{"formula": "ordered Mo0.25W0.75Rh2", "sg": "Cm, No. 8", "xc": "HSE06", "remark": "doubtful: it includes the strain energy of another functional's geometry", "mixing energy relative to MoRh2 and WRh2 in the Cmcm structure [meV atom⁻¹]": -0.505}
{"formula": "ordered Mg0.125Cd0.75Zn0.125Se", "sg": "I-4m2, No. 119", "case": "neutral O_i center, 32-atom supercell", "xc": "revM11", "theoretical largest spacing between adjacent energy levels near the Fermi level [eV]": 6.151, "theoretical gap between the highest occupied and lowest unoccupied levels [eV]": 6.151}
{"formula": "TiCoScSi2", "sg": "C2/m, No. 12", "case": "neutral V_Si center (3-fold site), 30-atom simulation cell, with respect to the elemental phases", "xc": "HSE06", "remark": "doubtful: it includes the strain energy of another functional's geometry", "formation energy [eV]": 3.87}
{"formula": "GaAgMg2Se4", "sg": "I-42m, No. 121", "case": "Cd_Ag center, 1 of 8 replaced", "xc": "r2SCAN", "lattice parameter a [angstrom]": 6.018, "cell parameter along the c axis [angstrom]": 11.39, "⟨d_NN⟩ (dopant site, 4-fold coordination) [angstrom]": 2.686, "relative change in volume per atom [%]": 0.770}